Computed values

We ran DFT (PBEsol) on a thin (0001)-oriented layer of Ir<sub>4</sub>Co (~11 Å thick ({111} of the parent cubic lattice), outermost Ir replaced by Rh) and found that its work function is 5.2 eV.